Calculated properties

compound; system; theory; remark; lower bound on log₁₀(r_TiN(100)/r_SiO₂) at 250 °C; lower bound on log₁₀(r_TiN(100)/r_SiO₂) at 400 °C; lower bound on log₁₀(r_TiN(100)/r_SiO₂) at 550 °C; upper bound on log10(r_TiN(100)/r_SiO₂) at 250 °C; upper bound on log10(r_TiN(100)/r_SiO₂) at 400 °C; upper bound on log10(r_TiN(100)/r_SiO₂) at 550 °C
uncovered TiN(100) compared with amorphous SiO₂ having an OH density of 4.1 nm⁻²; "initial uptake of MoOCl4 after the inhibitor aniline (100 Pa; a full layer wherever it stays), precursor pressure of 10 Pa"; transition-state theory on optB88-vdW//r²SCAN+rVV10 (no better than guessing on published processes); "r2SCAN+rVV10 missed its lab check on sticking probabilities; first steps on ideal surfaces, not a film's selectivity; one patch of a glass that a learned potential made; the limits are for a further step that takes 1 s or no time; the slab has a lower form; this approach missed its lab check on selectivity; uptake on TiN(100) is rough"; -10.1; -10.9; -11.4; -2.1; -1.9; -1.7